Q: What does SevenNet-0 (machine-learned potential) give for Ta₂Co₂AlSb (I-42d)?
A: The formation energy is -0.32 eV per atom.